DFT results

With r²SCAN, we obtain for CuPd7 (Fmmm, no. 69) (remark: without LO-TO splitting) a highest zone-center phonon frequency of 224 cm-1.

With SOGGA, we obtain for Sr3Cu2Zn2Sb4 (P-3m1) (remark: without LO-TO splitting) a highest zone-center phonon frequency of 193 cm-1.

With PET-OMat-S (machine-learned potential), we obtain for LaPd4Al3 (C2/m) (remark: without LO-TO splitting) a highest zone-center phonon frequency of 313 cm-1.

Calculations on Al2ZnCu3 (P4/mmm, no. 123) with PET-MAD-S 1.6 (machine-learned potential) (remark: without LO-TO splitting) yield a highest zone-center phonon frequency of 314 cm-1.

With HSE06, we obtain for CdNi2Sc3 (P4/mmm, no. 123) (remark: without LO-TO splitting) a highest zone-center phonon frequency of 284 cm-1.

Calculations on TaHf2Ge2 (P4/mbm, no. 127) with PBEsol (remark: without LO-TO splitting) yield a highest zone-center phonon frequency of 277 cm-1.

Calculations on Mn4WTi (P-3m1, no. 164) with MACE-MPA-0 (machine-learned potential) (remark: without LO-TO splitting) yield a highest zone-center phonon frequency of 276 cm-1.

With PET-OMat-S (machine-learned potential), we obtain for La9Co2Sn3 (P-3m1) (remark: without LO-TO splitting) a highest zone-center phonon frequency of 170 cm-1.

Calculations on PbPdMgLi (F-43m, no. 216) with MACE-MPA-0 (machine-learned potential) (remark: without LO-TO splitting) yield a highest zone-center phonon frequency of 286 cm-1.

With PET-OMat-S+D3(BJ) (machine-learned potential), we obtain for PdRb2H6 (Fm-3m, no. 225) (remark: without LO-TO splitting) a highest zone-center phonon frequency of 1943 cm-1.

With PBEsol, we obtain for FeZn2InN (P4/mmm) (remark: not the ground state; without LO-TO splitting) a highest zone-center phonon frequency of 672 cm-1.

Calculations on CdCoO2 (P4/nmm) with PBEsol (remark: not the ground state; without LO-TO splitting) yield a highest zone-center phonon frequency of 522 cm-1.

Calculations on Cd2GeO4 (I-42d, no. 122) with r²SCAN (remark: without LO-TO splitting) yield a highest zone-center phonon frequency of 744 cm-1.

Calculations on C30H32N2O2 (P-1, no. 2) (at p = 4 GPa) with r2SCAN+D3(BJ) (remark: without LO-TO splitting) yield a highest zone-center phonon frequency of 3219 cm-1.

Calculations on Li4Zn3 (P6/mmm) with PET-OMAD-S (machine-learned potential) (remark: without LO-TO splitting) yield a highest zone-center phonon frequency of 487 cm-1.

Calculations on C28H20N2O4 (C2/c, no. 15) (at p = 1.5 GPa) with PET-OMat-S+D3(BJ) (machine-learned potential) (remark: without LO-TO splitting) yield a highest zone-center phonon frequency of 3203 cm-1.